compound  symmetry  system  experimental value  method  remark  result
Pb2GeSn  P3m1  -  -  PBEsol  -  density of states within about 0.2 eV of the Fermi energy 0.577 states/eV per atom
Mn2SSe  C222  -  -  SevenNet-l3i5 (machine-learned potential)  doubtful  Voigt–Reuss–Hill shear modulus 10.58 GPa; isotropic Young's modulus in the Voigt–Reuss–Hill (VRH) scheme 30.07 GPa; ν_H 0.420; polycrystalline longitudinal sound velocity 4.520 km/s; polycrystalline transverse sound velocity 1.674 km/s; Θ_D (elastic) 195.4 K
FeBr3  R-3  -1.2% biaxial strain in the (0001) plane  -  rVV10  without LO-TO splitting  highest Γ-point phonon frequency 205 cm-1
NbCo6Ge4Si2  P-6m2  -  -  AM05  -  density of states within about 0.4 eV of the Fermi energy 0.747 states/eV per atom
CaMgCuS3  P-6  -  -  MACE-MPA-0 (machine-learned potential)  -  average volume per atom 21.1 A^3/atom
Mn5Cu3  I4/mmm  -  -  MACE-MPA-0 (machine-learned potential)  not the ground state  lowest zone-center optical phonon frequency (negative if imaginary) 101.1 cm-1
Al6N5P  P3m1  -  -  PET-MAD-S 1.6 (machine-learned potential)  -  average volume per atom 11.7 A^3/atom
Cd2SSe  R-3m  -  -  WC  -  average volume per atom 21.0 A^3/atom
CdCo4O5  Cm  -  -  PBE  -  net magnetization 1.09 μB/atom
Li2HfMoO6  R3  uniaxial ε_[0001] = -1.5%, ε_⊥ = 0  -  HSE06@PBE  -  calculated band-gap energy 4.40 eV
Cd2Bi  P63/mmc  -  -  PET-OMAD-S (machine-learned potential)  -  formation energy 0.10 eV atom⁻¹
LaNbS4  Cm  at 2 GPa  -  LDA  -  calculated band-gap energy 0.00 eV
K2TaVS6  P4/mmm  -  -  PBE  doubtful  density of states within about 0.2 eV of the Fermi energy 0.549 states/eV per atom
PtPd3Si4  Pm  -  -  PET-MAD-S 1.6 (machine-learned potential)  -  average volume per atom 14.8 A^3/atom
Hf3Co4Ni2Si6  F222  -  -  PBEsol  -  lattice parameter a 5.231 Å; cell parameter along the b axis 9.619 Å; lattice constant c 15.67 Å; D_calc 8.906 g/cm3; mean nearest-neighbour distance 2.352 Å; shortest Si–X distance (X in the first shell) 2.222 Å
W5GeSi9  Imm2  -  -  PET-OMAD-S (machine-learned potential)  without LO-TO splitting  highest Γ-point phonon frequency 436 cm-1
InAl5As6  Pmm2  -  -  r2SCAN  without LO-TO splitting  highest Γ-point phonon frequency 383 cm-1
zinc-blende GaBi  F-43m  -  -  PBE  -  average volume per atom 33.5 A^3/atom
La4Ni3O10  I4/mmm  +1.6% (001) biaxial strain, out-of-plane dimension fixed  -  PBEsol  doubtful  net magnetization 0.05 μB/atom
ZrTiTaN3  P-3m1  P-3m1 order with 33% unlike pairs  -  PET-MAD-S 1.6 (machine-learned potential)  -  incompressibility 238 GPa
Be2Zn2S3Se  P3m1  -  -  PET-OMat-S (machine-learned potential)  -  Voigt–Reuss–Hill shear modulus 38.51 GPa; isotropic Young's modulus in the Voigt–Reuss–Hill (VRH) scheme 98.35 GPa; elastic constant C11 122.2 GPa; elastic constant C12 47.80 GPa; elastic constant C13 40.57 GPa; elastic constant C33 162.2 GPa
AlCu  P-1  -  AlCu (C2/m): formation enthalpy -9.8 kcal/mol, or -0.212 eV/atom (298 K)  revTPSS  doubtful: it includes the strain energy of another functional's geometry  formation energy -0.20 eV atom⁻¹
PbO  -  sheet, +1.5% biaxial strain in its plane  -  PW91  -  ionization potential (IP) 4.89 eV
NiSi  F-43m  -  -  BLYP  -  density of states within about 0.2 eV of the Fermi energy 0.508 states/eV per atom; average Fermi velocity 8.014 10⁵ m/s; energy per atom referenced to the P213 structure 316.1 meV per atom
CoV2C2  Pnnm  -  -  PBE  -  maximum local spin moment 0.000 μB
MoTe4Br  P-1  at 4 GPa  -  MACE-MPA-0+D3(BJ) (machine-learned potential)  doubtful: it relaxed to a cell whose proportions differ from the given one's by over 8%  average volume per atom 25.6 A^3/atom
TiWCN  P3  at 10 GPa  -  PW91  -  density of states within about 0.4 eV of the Fermi energy 0.344 states/eV per atom
ZrAg  R-3m  -  -  PET-MAD-S 1.6 (machine-learned potential)  -  Θ_D (elastic) 151.3 K
Mn2Ni2W2O9  P-3c1  -  -  PBE+U  -  formation energy -1.76 eV atom⁻¹
CrFe4  C2/m  -  -  PBEsol  -  density of states within about 0.2 eV of the Fermi energy 0.868 states/eV per atom; electron spin polarization in an energy window around E_F 29.71 %; maximum local spin moment 2.238 μB
trigonal Se  -  biaxial ε_∥ = +0.5%, (0001) plane  unstrained Se (P3121): band gap 1.86 eV  r²SCAN+D3(BJ)  -  calculated band-gap energy 1.14 eV
W2SSe3  P3m1  -  -  optB88-vdW  -  formation energy -0.65 eV atom⁻¹